First-principles data

MgZn3Se4 (P-43m), B on Se's site, an ordered alloy
functional: r2SCAN
remark: the spin is unsure; this charge state isn't settled
local moment on the B atom (charge -2, in its PAW sphere): 0.27 μB